Simulation summary

Crystal  Case  Theory  Remark  ¹⁷O NMR quadrupolar coupling parameter C_Q [MHz]
InGaZnO4 (amorphous, quench rate = 270 K/ps)  O atom (bonded to 2 Ga and 1 Zn at 1.85 to 1.95 Å), pristine, quenched model 1  r2SCAN with semicore states  such values missed their lab check; a learned potential made the glass  5.80